First-principles data

Ti [No. 225], neutral native titanium interstitial, 27 atoms per supercell | revPBE | density of states within about 0.4 eV of the Fermi level 1.569 states/eV per atom
ReSTe [P63mc] | DFT (PBE) | density of states within about 0.2 eV of the Fermi level 0.774 states/eV per atom
ScInGa2Al4O12 [No. 1] | revPBE (remark: doubtful: it includes the strain energy of another functional's geometry) | energy of mixing from InGaAl2O6 and ScGaAl2O6 in the Cm structure 2.192 meV/atom
ordered Hf0.25Ti0.75O2 [No. 156] | DFT (PBE) | lattice constant a 6.035 Å | lattice constant c 9.876 Å | density 2.399 g/cm³ | mean distance to the nearest neighbour 1.824 Å | mean distance from Ti to its 4 nearest neighbours 1.820 Å
Sb2AsNF [C2/m] | PET-MAD-S 1.6 (machine-learned potential) | bulk modulus 23 GPa
ordered Al1.5Ga0.5O3 [No. 8] | DFT (PBEsol) | energy of formation -2.8 eV per atom
10H-PbI2 [P3m1], sheet, 1 layer | HSE06@PBE | ionization potential 6.8 eV
Ga3AlIn2N6 [No. 157] | WC | volume 13 Å³ per atom
TlAlPAs [No. 156] | DFT (PBEsol) | volume 25 Å³ per atom
NbWMo (010) surface [No. 42], 4.6 Å thick | DFT (PBE) | density of states within about 0.2 eV of the Fermi level 1.085 states/eV per atom
ordered Hf0.5Zr0.5N [No. 123], tungsten-for-hafnium substitution, substitution level 1/8 | DFT (PBE) | density of states within about 0.4 eV of the Fermi level 0.311 states/eV per atom
CoPd2Ni5Si8 [No. 6] | MACE-MPA-0 (machine-learned potential) | bulk modulus 160 GPa